Simulation summary

[DFT-r2SCAN] amorphous InGaZnO4 (cooled at 270 K/ps), O atom (bonded to 2 Ga and 1 Zn; to 2 Ga and 2 Zn without the defect; 3.69 Å from the defect) at interstitial H (charge +1; as a hydroxyl; nearest metals Ga at 2.5 Å, Zn at 2.5 Å, Ga at 2.7 Å, Ga at 3.4 Å and In at 3.4 Å) (remark: not checked against measurements; a learned potential made the glass; without the cell's charged background, about 0.2 eV higher per unit of positive charge; with the core hole its sign may differ): O 1s binding energy shift without final-state effects, relative to the O average in the defect-free film = 0.01 eV, initial-state O 1s core-level binding energy shift relative to the same atom in the defect-free structure = 0.15 eV
[DFT-r2SCAN] amorphous indium zinc oxide with an atomic In:Zn ratio of 1:1, O atom (bonded to 3 In and 1 Zn; 3.13 Å from the defect) (the lower in shift of 2 such) at an O vacancy (charge 0; the missing O was bonded to 2 In and 3 Zn; nearest metals Zn at 1.7 Å, In at 2.0 Å, Zn at 2.2 Å, Zn at 2.6 Å and In at 2.6 Å) (remark: not checked against measurements; a learned potential made the glass; with the core hole its sign may differ): O 1s binding energy shift without final-state effects, relative to the O average in the defect-free film = 0.26 eV, initial-state O 1s core-level binding energy shift relative to the same atom in the defect-free structure = 0.11 eV
[DFT-r2SCAN] amorphous multicomponent oxide with In, Ga and Zn cations in a mole ratio of 1:1:2, O atom (bonded to 1 In, 1 Ga and 1 Zn; 3.74 Å from the defect) at interstitial H (charge -1; as a hydroxyl; nearest metals Ga at 2.3 Å, Zn at 2.4 Å, Zn at 2.5 Å, Ga at 2.6 Å and In at 2.8 Å) (remark: not checked against measurements; a learned potential made the glass; metals trap two of the electrons, and in HSE06 such forms are almost never as stable as charge +1; includes a lasting rearrangement of the glass; without the cell's charged background, about 0.2 eV higher per unit of positive charge; with the core hole its sign may differ): O 1s binding energy shift without final-state effects, relative to the O average in the defect-free film = 0.21 eV, initial-state O 1s core-level binding energy shift relative to the same atom in the defect-free structure = 0.10 eV
[DFT-r2SCAN] amorphous In-Ga-Zn oxide (In:Ga:Zn = 3:1:2), O atom (bonded to 3 In and 1 Zn; 2.76 Å from the defect) at interstitial H (charge -1; as H on metal; nearest metals In at 1.7 Å, Ga at 1.9 Å, Zn at 2.9 Å, Ga at 3.0 Å and Ga at 3.2 Å) (remark: not checked against measurements; a learned potential made the glass; usually not the lowest form at this charge; without the cell's charged background, about 0.2 eV higher per unit of positive charge; with the core hole its sign may differ): O 1s binding energy shift without final-state effects, relative to the O average in the defect-free film = -0.20 eV, initial-state O 1s core-level binding energy shift relative to the same atom in the defect-free structure = -0.30 eV
[DFT-r2SCAN] amorphous multicomponent oxide with In, Ga and Zn cations in a mole ratio of 1:3:6, O atom (bonded to 2 Ga and 2 Zn; 1.78 Å from the defect) at an O vacancy holding one H (charge -1; as H on metal; the missing O was bonded to 2 Ga and 2 Zn; nearest metals Ga at 1.3 Å, Zn at 1.8 Å, Zn at 2.0 Å, Zn at 3.1 Å and Ga at 3.6 Å) (remark: not checked against measurements; a learned potential made the glass; metals trap two of the electrons, and in HSE06 such forms are almost never as stable as charge +1; includes a lasting rearrangement of the glass; without the cell's charged background, about 0.2 eV higher per unit of positive charge; with the core hole its sign may differ): O 1s binding energy shift without final-state effects, relative to the O average in the defect-free film = -0.07 eV, initial-state O 1s core-level binding energy shift relative to the same atom in the defect-free structure = -0.56 eV
[DFT-r2SCAN] amorphous multicomponent oxide with In, Ga and Zn cations in a mole ratio of 1:1:4, O atom (bonded to 4 Zn; 3.29 Å from the defect) at interstitial H (charge +1; as a hydroxyl; nearest metals Zn at 2.5 Å, Zn at 2.5 Å, Zn at 2.6 Å, Zn at 2.7 Å and Ga at 3.2 Å) (remark: not checked against measurements; a learned potential made the glass; without the cell's charged background, about 0.2 eV higher per unit of positive charge; with the core hole its sign may differ): O 1s binding energy shift without final-state effects, relative to the O average in the defect-free film = 0.12 eV, initial-state O 1s core-level binding energy shift relative to the same atom in the defect-free structure = 0.12 eV
[DFT-r2SCAN] amorphous multicomponent oxide with In, Ga and Zn cations in a mole ratio of 10:1:1, O atom (bonded to 4 In; 3.34 Å from the defect) at an O vacancy holding two H (charge 0; as two H on metals; the missing O was bonded to 4 In; nearest metals In at 2.1 Å, In at 2.2 Å, In at 2.3 Å, In at 2.3 Å and In at 3.4 Å) (remark: not checked against measurements; a learned potential made the glass; with the core hole its sign may differ): O 1s binding energy shift without final-state effects, relative to the O average in the defect-free film = -0.30 eV, initial-state O 1s core-level binding energy shift relative to the same atom in the defect-free structure = 0.03 eV
[DFT-r2SCAN] amorphous multicomponent oxide with In, Ga and Zn cations in a mole ratio of 2:2:1, O atom (bonded to 1 In and 2 Ga; 3.66 Å from the defect) at interstitial H (charge -1; as a hydroxyl; nearest metals Ga at 2.4 Å, Zn at 2.4 Å, Ga at 2.6 Å, In at 2.8 Å and Zn at 2.9 Å) (remark: not checked against measurements; a learned potential made the glass; it may ionize in a larger cell; metals trap two of the electrons, and in HSE06 such forms are almost never as stable as charge +1; without the cell's charged background, about 0.2 eV higher per unit of positive charge; with the core hole its sign may differ): O 1s binding energy shift without final-state effects, relative to the O average in the defect-free film = 0.04 eV, initial-state O 1s core-level binding energy shift relative to the same atom in the defect-free structure = -0.12 eV